First-principles data

crystal  symmetry  system  method  remark  result  experimental value
TaW2BC  Pmc21  -  MACE-MPA-0 (machine-learned potential)  -  shear modulus (Hill average) 78.01 GPa; Young's modulus (Hill average) 217.7 GPa; Poisson's ratio (Hill average) 0.395; longitudinal speed of sound in a polycrystal 5.254 km/s; transverse speed of sound in a polycrystal 2.186 km/s; elastic Debye temperature 325.0 K  -
orthorhombic RhTe₃Y₄  No. 65  -  SevenNet-l3i5 (machine-learned potential)  -  shear modulus (Hill average) 19.92 GPa; Young's modulus (Hill average) 52.64 GPa; Poisson's ratio (Hill average) 0.321; longitudinal speed of sound in a polycrystal 3.559 km/s; transverse speed of sound in a polycrystal 1.826 km/s; elastic Debye temperature 197.7 K  -
monoclinic AsInS  No. 12  -  rev-vdW-DF2  -  shear modulus (Hill average) 11.34 GPa; Young's modulus (Hill average) 28.73 GPa; Poisson's ratio (Hill average) 0.267  -
monoclinic Ge₅S₇  No. 12  -  MACE-MPA-0 (machine-learned potential)  -  shear modulus (Hill average) 8.59 GPa; Young's modulus (Hill average) 20.38 GPa; Poisson's ratio (Hill average) 0.187; longitudinal speed of sound in a polycrystal 2.462 km/s; transverse speed of sound in a polycrystal 1.529 km/s; elastic Debye temperature 178.7 K  -
tetragonal Co₂Ga₂Y  No. 139  -  PET-OMat-S (machine-learned potential)  -  shear modulus (Hill average) 43.39 GPa; Young's modulus (Hill average) 115.2 GPa; elastic constant C11 161.3 GPa; elastic constant C12 78.13 GPa; elastic constant C13 91.76 GPa; elastic constant C33 159.1 GPa  -
tetragonal BeN₂OZn₃  No. 123  -  HISS  -  shear modulus (Hill average) 47.29 GPa; Young's modulus (Hill average) 129.6 GPa; elastic constant C11 303.7 GPa; elastic constant C12 71.96 GPa; elastic constant C13 110.8 GPa; elastic constant C33 307.0 GPa  -
Hg3MgS2Se2  Cmm2  -  PET-MAD-S 1.6 (machine-learned potential)  -  shear modulus (Hill average) 13.65 GPa; Young's modulus (Hill average) 37.54 GPa; Poisson's ratio (Hill average) 0.375; longitudinal speed of sound in a polycrystal 3.238 km/s; transverse speed of sound in a polycrystal 1.448 km/s; elastic Debye temperature 162.0 K  -
trigonal Al₄Ga₂N₃P₃  No. 156  -  DFT-PBEsol  -  shear modulus (Hill average) 56.01 GPa; Young's modulus (Hill average) 144.5 GPa; elastic constant C11 187.2 GPa; elastic constant C12 66.98 GPa; elastic constant C13 75.59 GPa; elastic constant C33 228.9 GPa  -
hexagonal BiKNaRb  No. 186  -  PET-MAD-S 1.6 (machine-learned potential)  -  shear modulus (Hill average) 8.99 GPa; Young's modulus (Hill average) 20.34 GPa; elastic constant C11 26.99 GPa; elastic constant C12 6.53 GPa; elastic constant C13 1.57 GPa; elastic constant C33 14.63 GPa  -
trigonal CaMgPd₂Si₂  No. 164  -  PET-OMAD-S (machine-learned potential)  -  shear modulus (Hill average) 46.85 GPa; Young's modulus (Hill average) 119.0 GPa; elastic constant C11 195.5 GPa; elastic constant C12 73.11 GPa; elastic constant C13 39.68 GPa; elastic constant C33 117.6 GPa  -
orthorhombic GeSi  No. 51  -  PET-MAD-S 1.6 (machine-learned potential)  -  shear modulus (Hill average) 47.93 GPa; Young's modulus (Hill average) 119.3 GPa; Poisson's ratio (Hill average) 0.244; Vickers hardness (empirical estimate) 7.237 GPa; longitudinal speed of sound in a polycrystal 6.019 km/s; transverse speed of sound in a polycrystal 3.502 km/s  -
rhombohedral Al₂Mg₃S₆  No. 146  lattice fixed to that of Mg₃Al₂Se₆  DFT-r2SCAN  -  shear modulus (Hill average) 21.97 GPa; Young's modulus (Hill average) 52.24 GPa; elastic constant C11 59.36 GPa; elastic constant C12 14.38 GPa; elastic constant C13 10.33 GPa  -
cubic O₆Sr₂UZn  No. 225  -  SevenNet-l3i5 (machine-learned potential)  -  shear modulus (Hill average) 42.35 GPa; Young's modulus (Hill average) 113.0 GPa; elastic constant C11 172.8 GPa; elastic constant C12 83.49 GPa; elastic constant C44 40.89 GPa; Poisson's ratio (Hill average) 0.334  -
orthorhombic Au₂GeS₂Se₂Sr  No. 18  P21212 atomic arrangement with 54% mixed pairs  SevenNet-0 (machine-learned potential)  -  shear modulus (Hill average) 5.85 GPa; Young's modulus (Hill average) 15.41 GPa; highest zone-centre vibration of the computed cell 296.9 cm⁻¹; Poisson's ratio (Hill average) 0.318; longitudinal speed of sound in a polycrystal 1.910 km/s; transverse speed of sound in a polycrystal 0.986 km/s  -
trigonal Ag₂Au₇  No. 162  -  MACE-MPA-0 (machine-learned potential)  -  shear modulus (Hill average) 22.46 GPa; Young's modulus (Hill average) 63.43 GPa; elastic constant C11 156.9 GPa; elastic constant C12 106.2 GPa; elastic constant C13 97.97 GPa; elastic constant C33 162.8 GPa  -
orthorhombic Co₃FeNi₂  No. 65  -  EAM (force field)  -  shear modulus (Hill average) 62.52 GPa; Young's modulus (Hill average) 166.9 GPa; Poisson's ratio (Hill average) 0.334; longitudinal speed of sound in a polycrystal 5.374 km/s; transverse speed of sound in a polycrystal 2.680 km/s; elastic Debye temperature 401.0 K  -
Ag2CaBr4  C2/m  -  PET-OMAD-S (machine-learned potential)  -  shear modulus (Hill average) 6.28 GPa; Young's modulus (Hill average) 17.17 GPa; Poisson's ratio (Hill average) 0.367; longitudinal speed of sound in a polycrystal 2.515 km/s; transverse speed of sound in a polycrystal 1.151 km/s; elastic Debye temperature 126.0 K  -
orthorhombic O₃PbZn₂  No. 71  -  SevenNet-l3i5 (machine-learned potential)  -  shear modulus (Hill average) 38.45 GPa; Young's modulus (Hill average) 104.2 GPa; Poisson's ratio (Hill average) 0.355; longitudinal speed of sound in a polycrystal 4.596 km/s; transverse speed of sound in a polycrystal 2.179 km/s; elastic Debye temperature 308.9 K  -
hexagonal CaCu₆GdLa  No. 194  -  PET-OMat-S (machine-learned potential)  -  shear modulus (Hill average) 19.05 GPa; Young's modulus (Hill average) 51.92 GPa; highest zone-centre vibration of the computed cell 217.1 cm⁻¹; energy relative to the P-6m2 order -2.039 meV/atom; Poisson's ratio (Hill average) 0.363; longitudinal speed of sound in a polycrystal 3.635 km/s  -
hexagonal Al  No. 191  -  EAM (force field)  -  shear modulus (Hill average) 14.38 GPa; Young's modulus (Hill average) 40.66 GPa; elastic constant C11 112.1 GPa; elastic constant C12 70.80 GPa; elastic constant C13 52.88 GPa; elastic constant C33 131.8 GPa  Al (Fm-3m): shear modulus = 26 GPa (typical value), Young's modulus = 70 GPa (thin rod)
tetragonal Ca₂GaN₂Tl  No. 99  -  SevenNet-0 (machine-learned potential)  -  shear modulus (Hill average) 24.69 GPa; Young's modulus (Hill average) 64.28 GPa; elastic constant C11 90.62 GPa; elastic constant C12 34.41 GPa; elastic constant C13 40.88 GPa; elastic constant C33 73.63 GPa  -
monoclinic CoPtSi₄Ti₂  No. 6  -  MACE-MPA-0 (machine-learned potential)  doubtful: it relaxed to a cell whose proportions differ from the given one's by over 8%  shear modulus (Hill average) 48.98 GPa; Young's modulus (Hill average) 130.0 GPa; Poisson's ratio (Hill average) 0.327; longitudinal speed of sound in a polycrystal 5.352 km/s; transverse speed of sound in a polycrystal 2.713 km/s; elastic Debye temperature 372.0 K  -
trigonal Cd₂S₂SnTe  No. 156  -  PET-MAD-S 1.6 (machine-learned potential)  -  shear modulus (Hill average) 19.07 GPa; Young's modulus (Hill average) 51.34 GPa; elastic constant C11 82.08 GPa; elastic constant C12 48.13 GPa; elastic constant C13 38.55 GPa; elastic constant C33 85.81 GPa  -
tetragonal CoIn₂Ni₉  No. 123  -  MACE-MPA-0 (machine-learned potential)  -  shear modulus (Hill average) 76.99 GPa; Young's modulus (Hill average) 200.3 GPa; elastic constant C11 242.2 GPa; elastic constant C12 129.4 GPa; elastic constant C13 137.3 GPa; elastic constant C33 218.1 GPa  -